Computed values

We ran RPBE on rescaled PBEsol geometries on the (7 11 9)-oriented surface of TiN [Fm3̄m] (unreconstructed, vicinal to Ti-ended (111), lowest-energy edge termination in PBEsol at midway chemical potentials, whose least coordinated atom is Ti with 3 neighbours, with 1 more N atom per period than the crystal and its terraces would have) (remark: not checked against measurements) and found that its vacuum work function is 4.04 eV.

We ran LDA on rescaled PBEsol geometries on a (21̄1̄0)-oriented surface of Co [P6₃/mmc] (unreconstructed, terrace ending in a close pair of planes, vicinal to (10-10), second lowest-energy edge termination in PBEsol, whose least coordinated atom is Co with 5 neighbours) (remark: not checked against measurements) and found that its vacuum work function is 4.47 eV. When Co (phase not stated) is measured, the work function is 5 eV (typical literature value).